We ran DFT-r2SCAN on HfZrTi2Nb2N6 (Amm2) (remark: doubtful: the cell and its end members may not have kept one structure) and found that its ΔH_mix relative to ZrTiNbN₃ (I4mm) and HfTiNbN₃ (I4mm) is 0.564 meV atom⁻¹.